First-principles data

formula	space group	theory	result
Ag2CrF8	P-1, No. 2	r²SCAN	avg. Bader charge (Ag) 1.25 e; avg. Bader charge (Cr) 2.36 e; avg. Bader charge (F) -0.61 e
Bi8S3	R-3m, No. 166	r2SCAN+rVV10	avg. Bader charge (Bi) 0.35 e; avg. Bader charge (S) -0.93 e
Mg2CrGa3	Cmcm, No. 63	r²SCAN	avg. Bader charge (Mg) 1.55 e; avg. Bader charge (Cr) 0.07 e; avg. Bader charge (Ga) -1.06 e
CuNi3Se4	P-4m2, No. 115	r²SCAN	avg. Bader charge (Cu) 0.48 e; avg. Bader charge (Ni) 0.45 e; avg. Bader charge (Se) -0.46 e
SrCaAg2	P4/mmm, No. 123	r²SCAN	avg. Bader charge (Sr) 1.27 e; avg. Bader charge (Ca) 1.34 e; avg. Bader charge (Ag) -1.31 e
Np2O2S	P-3m1, No. 164	r²SCAN	avg. Bader charge (Np) 2.04 e; avg. Bader charge (O) -1.36 e; avg. Bader charge (S) -1.36 e
Y5MgAl3	P63/mcm, No. 193	r²SCAN	avg. Bader charge (Y) 1.27 e; avg. Bader charge (Mg) 0.42 e; avg. Bader charge (Al) -2.26 e
Ta5AlP2	I4/mcm, No. 140	r²SCAN	avg. Bader charge (Ta) 0.66 e; avg. Bader charge (Al) -0.16 e; avg. Bader charge (P) -1.57 e
CaLa2NpN4	Fmm2, No. 42	r²SCAN	avg. Bader charge (Ca) 1.46 e; avg. Bader charge (La) 1.81 e; avg. Bader charge (Np) 1.99 e; avg. Bader charge (N) -1.77 e
Co4Zn9	I-43m, No. 217	r²SCAN	avg. Bader charge (Co) -0.15 e; avg. Bader charge (Zn) 0.07 e
Na2CuSb2	C2/m	r2SCAN+rVV10	avg. Bader charge (Na) 0.82 e; avg. Bader charge (Cu) -0.14 e; avg. Bader charge (Sb) -0.75 e
LiCrGeO4	Imma	r2SCAN+U	avg. Bader charge (Li) 0.90 e; avg. Bader charge (Cr) 1.85 e; avg. Bader charge (Ge) 2.48 e; avg. Bader charge (O) -1.31 e